Computed values

At the r2SCAN on r2SCAN+rVV10 geometries level, a C atom (in C6H20InN3; bonded to 3 H and N; 1.2 Å above the adsorbate-free surface's top heavy atom) of reacted In(NMe2)3 (turned into C6H20InN3 (with H2 from the slab, on O)) on silanol-terminated SiO2 (α-cristobalite, (101) face) with 4.9 single ≡Si–OH sites per nm² (coverage 0.61 per nm²) (remark: other products may be lower) shows a ground-state QTAIM charge of C of 0.29 e, a QTAIM charge of C in the presence of the core hole, including the hole's charge of -0.78 e and a Bader electrons gained by the adsorbate upon core-hole creation (overestimates the charge transfer) of 0.10.
According to r2SCAN on r2SCAN+rVV10 geometries, a C atom (bonded to 3 H and N; one of 8 alike) of intact adsorbed Hf(NMe2)4 on pristine Ru(0001) (coverage 0.99 per nm²) has a ground-state QTAIM charge of C of 0.31 e, a QTAIM charge of C in the presence of the core hole, including the hole's charge of -0.81 e, a Bader electrons gained by the adsorbate upon core-hole creation (overestimates the charge transfer) of 0.59 and a peak-to-peak variation of the initial-state carbon 1s shift among like atoms of 0.51 eV.
According to r2SCAN on r2SCAN+rVV10 geometries, a C atom (bonded to 2 H and C, and to 3 Mo of the surface) of intact adsorbed (2,4-dimethylpentadienyl)(ethylcyclopentadienyl)ruthenium on pristine Mo(110) (coverage 0.89 per nm²) (remark: partly dissociated, with a bond stretched by over 18%) has a ground-state QTAIM charge of C of -0.49 e, a QTAIM charge of C in the presence of the core hole, including the hole's charge of -1.22 e and a Bader electrons gained by the adsorbate upon core-hole creation (overestimates the charge transfer) of 0.75.
At the r2SCAN on r2SCAN+rVV10 geometries level, a C atom (bonded to 3 H and N; one of 2 alike) of intact adsorbed SiMe3(NMe2) on fluorinated (-111) surface of monoclinic HfO2 with 18.3 F atoms per nm² (coverage 0.76 per nm²) (remark: the surface is metastable, as it has a lower form; a bond of the surface opens) shows a ground-state QTAIM charge of C of 0.23 e, a QTAIM charge of C in the presence of the core hole, including the hole's charge of -0.79 e, a Bader electrons gained by the adsorbate upon core-hole creation (overestimates the charge transfer) of 0.10 and a peak-to-peak variation of the initial-state carbon 1s shift among like atoms of 0.30 eV.
At the r2SCAN on r2SCAN+rVV10 geometries level, a C atom (in C2H6AlO3; bonded to 3 H and Al) of the adsorbed product of the step O-AlMe2* + O3 → O-AlMe(CH2-OOOH)* (earlier: AlMe3 monomer binds at O-H and loses Me as CH4) on hydroxylated (0001) surface of α-Al2O3 with a bridging OH density of 15.3 nm⁻² (coverage 0.73 per nm²) (remark: the product may have lower forms) shows a ground-state QTAIM charge of C of -0.72 e, a QTAIM charge of C in the presence of the core hole, including the hole's charge of -1.35 e and a Bader electrons gained by the adsorbate upon core-hole creation (overestimates the charge transfer) of 0.11.
At the r2SCAN on r2SCAN+rVV10 geometries level, a C atom (in C6H18N3Sn; bonded to 3 H and N; one of 6 alike) of reacted Sn(NMe2)4 (split into C6H18N3Sn (on Si) and C2H6N (on Si)) on Si(100)-(2×1), with one H on each dimer atom (coverage 0.85 per nm²) (remark: other products may be lower) shows a ground-state QTAIM charge of C of 0.38 e, a QTAIM charge of C in the presence of the core hole, including the hole's charge of -0.78 e, a Bader electrons gained by the adsorbate upon core-hole creation (overestimates the charge transfer) of 0.29 and a peak-to-peak variation of the initial-state carbon 1s shift among like atoms of 0.24 eV.
According to r2SCAN on r2SCAN+rVV10 geometries, a C atom (in C6H5CoO; bonded to H, 2 C and Co; one of 5 alike) of the adsorbed product of the step CoCp(CO)2 → Co(C5H5)(CO)* + CO* on pristine Ir(111) (coverage 0.98 per nm²) (remark: the product may have lower forms) has a ground-state QTAIM charge of C of -0.07 e, a QTAIM charge of C in the presence of the core hole, including the hole's charge of -1.25 e, a Bader electrons gained by the adsorbate upon core-hole creation (overestimates the charge transfer) of 0.82 and a peak-to-peak variation of the initial-state carbon 1s shift among like atoms of 0.19 eV.
According to r²SCAN, the F_C–N_C complex in 4H-SiC (P63mc, #186) (4H polytype, charge 0, on the C site with 4 Si at 1.89 Å and the C site with 4 Si at 1.88 to 1.90 Å) has a q_Bader(C) for one atom 2.9 Å from the defect center of -2.75 e, a q_Bader(Si) for one atom 2.9 Å from the defect center of 2.81 e, a Bader charge on a single Si atom at 3.1 Å from the defect centre, the lower of 2 distinct values there of 2.72 e, a q_Bader(Si) for one atom 3.1 Å from the defect center (higher of 2 distinct values at this distance) of 2.83 e, a q_Bader(C) for one atom 3.2 Å from the defect center of -2.67 e and a q_Bader(Si) for one atom 3.3 Å from the defect center of 2.11 e.
According to r2SCAN on r2SCAN+rVV10 geometries, a C atom (bonded to 2 H, C and Al; one of 3 alike) of intact adsorbed AlEt3 on amorphous InGaZnO4 with 6.9 OH groups/nm² (coverage 0.86 per nm²) (remark: one small patch, and a learned potential made the glass; the surface is metastable, as it has a lower form; at best metastable, as a reacted form is lower) has a ground-state QTAIM charge of C of -0.56 e, a QTAIM charge of C in the presence of the core hole, including the hole's charge of -1.28 e, a Bader electrons gained by the adsorbate upon core-hole creation (overestimates the charge transfer) of 0.08 and a peak-to-peak variation of the initial-state carbon 1s shift among like atoms of 0.36 eV.